Calculated properties

Within optB88-vdW//rev-vdW-DF2, the reaction SiHCl3* → SiHCl2* + Cl* on Si-terminated MnP-type RhSi(011) (axes b < a < c) precovered with 3.8 PF3 per nm² (lateral cell area: 1.58 nm²) (remark: the same calculation in rev-vdW-DF2 missed its lab check on clean surfaces' barriers; the clean surface's value is doubtful; it binds differently on the clean surface) is found to have a transition-state destabilisation relative to the clean surface, both energies referenced to the gas (positive = less stable) of 1.17 eV. the reaction N2H4* + F* → NH2NH* + HF* on Rh(111) precovered with 9.9 F per nm² (1.01 nm² cell) was studied in rev-vdW-DF2 (remark: this method missed its lab check on clean surfaces' barriers; it binds differently on the clean surface), where its transition-state destabilisation relative to the clean surface, both energies referenced to the gas (positive = less stable) equals -0.80 eV. the reaction Ru(CH3)Cp(CO)2* → Ru(CH2)Cp(CO)2* + H* on Ru(0001) precovered with 1.9 (Cp) per nm² (lateral cell area: 1.59 nm²) was studied in r²SCAN+rVV10//rev-vdW-DF2 (remark: the same calculation in rev-vdW-DF2 missed its lab check on clean surfaces' barriers; the clean surface's value is doubtful), where its transition-state destabilisation relative to the clean surface, both energies referenced to the gas (positive = less stable) equals 0.26 eV. the reaction N2H4* → NH2NH* + H* on Ir(111) precovered with 1.9 (Cp) per nm² (1.61 nm² cell) was studied in r²SCAN+rVV10//rev-vdW-DF2 (remark: the same calculation in rev-vdW-DF2 missed its lab check on clean surfaces' barriers; the layer has a lower arrangement that the search missed; the clean surface's cell may differ in width), where its transition-state destabilisation relative to the clean surface, both energies referenced to the gas (positive = less stable) equals 0.46 eV. the surface reaction Mo(C6H6)(CO)3* → Mo(cyclo[CCHCHCHCHCH])(CO)3* + H* on Mo(110) with a preadsorbed C6H6 coverage of 1.7 per nm² (lateral cell area: 1.75 nm²) was studied in r²SCAN+rVV10//rev-vdW-DF2 (remark: the same calculation in rev-vdW-DF2 missed its lab check on clean surfaces' barriers; the barrier may be too high, as the path starts above the reactants' lowest state; the clean surface's value is doubtful; it binds differently on the clean surface), where its transition-state destabilisation relative to the clean surface, both energies referenced to the gas (positive = less stable) equals 0.89 eV. the reaction Cu(dmap)2(a) → Cu(CH3N(CH3)CH2CH(CH2)O)(dmap)(a) + H(a) on Al-terminated θ-CuAl2(001) predosed with 2.7 CH3CH(CH2)CH3 per nm² (1.83 nm² cell, dmap: 1-dimethylamino-2-propoxide) was studied in optB88-vdW//rev-vdW-DF2 (remark: the same calculation in rev-vdW-DF2 missed its lab check on clean surfaces' barriers; the surface itself rearranges; the layer rearranges into a higher form than its reference, and a lower one may exist; the search may have missed a lower arrangement of the layer; it binds differently on the clean surface), where its transition-state destabilisation relative to the clean surface, both energies referenced to the gas (positive = less stable) equals 0.45 eV. the reaction Ti(N(CH3)2)3(Cp)* → Ti(N(CH3)2)3* + (Cp)* on Si-terminated C54-TiSi2(111) precovered with 13.2 H per nm² (lateral cell area: 1.82 nm²) was studied in RPBE//rev-vdW-DF2 (remark: the surface itself rearranges; counts from the reactant's rearranged layer; the top may be too high, as its layer is in a higher form than the reactant's; the search may have missed a lower arrangement of the layer; may include a further rebuilding of the surface; it binds differently on the clean surface), where its transition-state destabilisation relative to the clean surface, both energies referenced to the gas (positive = less stable) equals 0.72 eV. the reaction Si2H6* → 2 SiH3* on Ni-terminated δ-Ni2Si(100) (axes b < a < c) precovered with 2.9 CH2CHCH2 per nm² (lateral cell area: 1.05 nm²) was studied in optB88-vdW//rev-vdW-DF2 (remark: the same calculation in rev-vdW-DF2 missed its lab check on clean surfaces' barriers; the layer rearranges into a higher form than its reference, and a lower one may exist; the clean surface was searched harder than the layer; only an estimate, as no saddle converged), where its transition-state destabilisation relative to the clean surface, both energies referenced to the gas (positive = less stable) equals 1.25 eV. the reaction SiH2SiH2* → 2 SiH2* on Si-terminated Mo3Si(110) precovered with 5.9 O per nm² (1.35 nm² cell) was studied in RPBE//rev-vdW-DF2 (remark: the saddle has no imaginary mode on a rigid slab; the layer rearranges into a higher form than its reference, and a lower one may exist), where its transition-state destabilisation relative to the clean surface, both energies referenced to the gas (positive = less stable) equals 0.05 eV. the surface reaction SiH3Cl_ad → SiH3_ad + Cl_ad on Si-terminated NbSi2(10-12) in the presence of 16.3 coadsorbed F per nm² (lateral cell area: 1.53 nm²) was studied in r²SCAN+rVV10//rev-vdW-DF2 (remark: the same calculation in rev-vdW-DF2 missed its lab check on clean surfaces' barriers; the layer has a lower arrangement that the search missed; the barrier may be too high, as the path starts above the reactants' lowest state; the saddle has no imaginary mode on a rigid slab; the surface itself rearranges; the layer rearranges into a higher form than its reference, and a lower one may exist; may include a further rebuilding of the surface; it binds differently on the clean surface), where its transition-state destabilisation relative to the clean surface, both energies referenced to the gas (positive = less stable) equals 3.95 eV. Within RPBE//rev-vdW-DF2, the surface reaction RhCl(CO)2(ads) → Rh(CO)2(ads) + Cl(ads) on Al/Rh-terminated RhAl(110) initially covered with CH3CH(CH2)CH3 at 3.0 per nm² (lateral cell area: 1.01 nm²) (remark: the clean surface's value is doubtful; the top lies below the separated reactants or products) is found to have a transition-state destabilisation relative to the clean surface, both energies referenced to the gas (positive = less stable) of 0.89 eV. the reaction HCl* → Cl* + H* on Si-terminated PtSi(011) (axes b < a < c) precovered with 7.6 Pt per nm² (lateral cell area: 1.58 nm²) was studied in RPBE//rev-vdW-DF2 (remark: the layer has a lower arrangement that the search missed; the saddle has no imaginary mode on a rigid slab; it binds differently on the clean surface), where its transition-state destabilisation relative to the clean surface, both energies referenced to the gas (positive = less stable) equals -0.01 eV. the reaction MoH2Cp2* → MoHCp2* + H* on Si-terminated tetragonal MoSi2(112) precovered with 7.3 H per nm² (1.65 nm² cell) was studied in RPBE//rev-vdW-DF2 (remark: the surface itself rearranges; the clean surface was searched harder than the layer; the clean surface's value is doubtful), where its transition-state destabilisation relative to the clean surface, both energies referenced to the gas (positive = less stable) equals 0.29 eV.